| formula | case | theory | remark | NQCC C_Q for ¹⁷O [MHz] |
|---|---|---|---|---|
| amorphous InGaZnO4 of low density (4.75 g/cm³) | O atom (bonded to 1 In, 1 Ga and 2 Zn; 3.98 Å from the defect) at interstitial H (charge -1; as a hydroxyl; nearest metals Ga at 2.4 Å, Zn at 2.6 Å, In at 2.6 Å, Ga at 3.0 Å and Ga at 3.1 Å) | LAK on r2SCAN geometries | such values missed their lab check; a learned potential made the glass; metals trap two of the electrons, and in HSE06 such forms are almost never as stable as charge +1; includes a lasting rearrangement of the glass; the sign means little, as η is near 1 | -1.63 |